{"formula": "amorphous phase of In-Ga-Zn-O with 1:3:6 cation stoichiometry", "case": "O atom (neighbours Ga at 1.80 Å (which has 4 O), Zn at 1.96 Å (5 O), In at 2.14 Å (5 O)), sample 2, generated by quenching, no defect introduced, smeared by 1 eV, energy axis anchored to the peak position measured for ZnO", "xc": "r²SCAN with half a core hole", "remark": "not checked against measurements; a learned potential made the glass", "peak absorption cross section at the oxygen K edge (1st peak out of 2) [Mb]": 0.85, "O K-edge XANES peak height (absolute cross section, 2nd of 2 peaks) [Mb]": 1.19}